Zn4Al3InN4O4 (space group P1)
functional: DFT (PBEsol)
CBM effective mass: 0.23 m0

tetragonal Rb2PdH4 (space group I4/mmm, tetragonal)
functional: SCAN
CBM effective mass: 0.78 m0

GaSBr (space group Pmn21)
functional: HISS+SOC
CBM effective mass: 0.35 m0

tetragonal Ca4GeTe5 (space group I4, tetragonal)
functional: TASK
remark: doubtful
CBM effective mass: 0.31 m0

triclinic Pt4SnGe3Se4 (space group P1, triclinic)
functional: r2SCAN meta-GGA
CBM effective mass: 0.17 m0

RbNa2Au3BiSb (space group R3m)
functional: SOGGA11
remark: doubtful: the gap is so narrow that the bands may be inverted
CBM effective mass: 0.19 m0

orthorhombic CaPb4S5 (space group Immm, orthorhombic)
functional: DFT-LDA
CBM effective mass: 0.25 m0

PdPt3O2Cl4 (space group C2/m)
functional: HSE06 hybrid DFT
CBM effective mass: 1.44 m0

monoclinic IrSbP (space group P2_1/c, monoclinic)
functional: AK13
CBM effective mass: 1.77 m0

monoclinic SnBiSbTe4 (space group P2/m, monoclinic), sheet, 2-layer
functional: r²SCAN+rVV10
CBM effective mass: 0.11 m0

InGaSe3 (space group Cmc21), sheet, 2 layers
functional: rVV10
CBM effective mass: 0.12 m0

monoclinic Mg2MnCl6 (space group C2/m, monoclinic), sheet, 2-layer
functional: HSE06 hybrid DFT
CBM effective mass: 1.18 m0

orthorhombic Ca3PClIBr (space group Pmmm, orthorhombic)
functional: WC
CBM effective mass: 0.36 m0

Hg2Zn2S3Se (space group Cm)
functional: vdW-DF-cx
CBM effective mass: 0.07 m0

LuHOSe (space group P21/m)
functional: BEEF-vdW
CBM effective mass: 1.02 m0

monoclinic CaMnF6 (space group C2/m, monoclinic)
functional: vdW-DF-cx
remark: doubtful
CBM effective mass: 5.19 m0

monoclinic HfTeSe4 (space group C2/m, monoclinic)
functional: TASK
remark: doubtful
CBM effective mass: 0.19 m0

rhombohedral Sn3PtS8 (space group R-3m, rhombohedral)
functional: r²SCAN+D3(BJ)
CBM effective mass: 0.46 m0

rhombohedral TiP2S6 (space group R3, rhombohedral)
functional: r²SCAN+D3(BJ)
CBM effective mass: 1.60 m0

AgSbS2 (space group P2/c)
functional: mTASK
CBM effective mass: 0.39 m0

monoclinic ordered HfS0.5Se1.5 (space group P2/m, monoclinic)
functional: r²SCAN+D3(BJ)
CBM effective mass: 0.49 m0

Na2LiPSe4 (space group I-4)
functional: AM05
CBM effective mass: 0.84 m0

monoclinic Au2AsPO8 (space group C2, monoclinic)
functional: HSE06 hybrid DFT
CBM effective mass: 2.97 m0

orthorhombic K2NaLiAg4I8 (space group P222, orthorhombic)
functional: r2SCAN meta-GGA
CBM effective mass: 0.50 m0